Calculated properties

amorphous SiO2 with 4.1 OH per nm², band of the antisymmetric C-H stretch of CH3 bonded to O (6 modes per cell) at the reacting site before the step O-H* + O-Hf(OMe)3* → (O)2Hf(OMe)2* + MeOH (earlier: Hf(OMe)4 monomer binds at O-H and loses OMe as MeOH), 1.5 nm² cell by r2SCAN+rVV10 (remark: such values missed their lab check in r2SCAN+rVV10; one small patch, and a learned potential made the glass) => harmonic vibrational frequency (intensity-weighted average) 3056 cm⁻¹, Morse-corrected vibrational frequency 2923 cm⁻¹, harmonic frequency ω of the deuterated analog (D for H) 2267 cm⁻¹